{"compound": "an O vacancy near the interface of SiO2 on Si0.75Ge0.25(110) strained to Si", "system": "0.1 Å into the Si0.75Ge0.25 from interface 1, total charge 0, reaction: Si-Si + H2O → Si-OH + H-Si", "method": "RPBE", "remark": "one path at one site in one model; an end point may not be fully relaxed; not checked against measurements", "energy of the initial state relative to the neutral site alone and H2O in the gas [eV]": 0.53, "energy of the transition state relative to the neutral site alone and H2O in the gas [eV]": 1.95, "energy of the final state relative to the neutral site alone and H2O in the gas [eV]": 0.19}
{"compound": "near-interface O vacancy in the Al-doped HfO2/SiO2/Si(001) gate stack", "system": "0.8 Å into the amorphous SiO2 from interface 2, the first interface of SiO2 with HfO2, total charge 0, reaction: Si-Si + H2O → Si-OH + H-Si", "method": "RPBE", "remark": "one path at one site in one model; an end point may not be fully relaxed; not checked against measurements", "energy of the initial state relative to the neutral site alone and H2O in the gas [eV]": 0.75, "energy of the transition state relative to the neutral site alone and H2O in the gas [eV]": 2.32, "energy of the final state relative to the neutral site alone and H2O in the gas [eV]": -0.07}
{"compound": "an O vacancy near the interface of SiO2 on the polar faces of 4H-SiC", "system": "1.2 Å into the amorphous SiO2 from interface 2, the C face, (000-1), of 4H-SiC against SiO2, total charge 0, reaction: Si-Si + H2O → Si-OH + H-Si", "method": "HISS", "remark": "one path at one site in one model; not checked against measurements", "energy of the initial state relative to the neutral site alone and H2O in the gas [eV]": -0.37, "energy of the final state relative to the neutral site alone and H2O in the gas [eV]": -2.90}
{"compound": "regular Si-N bond near the Si3N4/Si(001) interface", "system": "1.8 Å into the amorphous Si3N4 from interface 1, total charge 0, reaction: among the atoms of Si-N + H2O, a step that breaks Si-N and O-H and forms Si-O and N-H", "method": "r2SCAN meta-GGA", "remark": "one path at one site in one model; not checked against measurements", "energy of the initial state relative to the neutral site alone and H2O in the gas [eV]": 0.21, "energy of the final state relative to the neutral site alone and H2O in the gas [eV]": -0.01}